DFT results

Task: estimate the r²SCAN result for a Ga atom (bonded to 4 O; 2.74 Å from the defect) at an O vacancy (charge +2; the missing O was bonded to 2 In and 1 Ga; nearest metals In at 1.9 Å, In at 2.5 Å, Ga at 2.7 Å, Ga at 3.4 Å and In at 3.8 Å) in reduced-density amorphous InGaZnO$_4$ (ρ = 4.75 g cm⁻³) (remark: such values missed their lab check; a learned potential made the glass).
Answer: ⁷¹Ga quadrupole coupling C_Q (eQV_zz/h) -24.1 MHz and asymmetry parameter η of the electric field gradient tensor 0.39